S-phase MgCuAl2 by r²SCAN -> total magnetic moment per atom 0.0 Bohr magnetons per atom
tetragonal PbTe3 (P-42_1m) by HSE06+D3 -> total magnetic moment per atom 0.0 Bohr magnetons per atom
rhombohedral Ba24Bi15NbO64 (R3m) by r²SCAN -> total magnetic moment per atom 0.0 Bohr magnetons per atom
Rb2BaNb2O7 (C2/m) by r²SCAN -> total magnetic moment per atom 0.0 Bohr magnetons per atom
NaBa5Ir4O18 (P1) by r²SCAN (remark: the magnetic order is undecided) -> total magnetic moment per atom 0.0 Bohr magnetons per atom
monoclinic Li4Ni3Sn(PO4)4 (Pm) by r2SCAN+U (remark: the magnetic order is undecided) -> total magnetic moment per atom 0.1 Bohr magnetons per atom
orthorhombic Sn(SCN)F (Pnma) by HSE06+D3 -> total magnetic moment per atom 0.0 Bohr magnetons per atom
Zr4Ga2S (Pbam) by r²SCAN -> total magnetic moment per atom 0.0 Bohr magnetons per atom